Computed values

amorphous form of InGaZnO₄, mean spectrum of 8 random O atoms, no defects, quench #4, broadening = 1 eV, energy calibrated to expt. ZnO peak by r²SCAN with half a core hole (remark: such values missed their lab check; a learned potential made the glass) → leading-edge position of the O K-edge XAS at σ_abs = 0.25 Mb 531.97 eV, E_centroid (O K-edge XAS, 528–548 eV) 538.88 eV, O K-edge XANES peak energy (peak 1 of 2) 534.6 eV, energy of the 2nd of 2 peaks in the O K-edge XANES 537.0 eV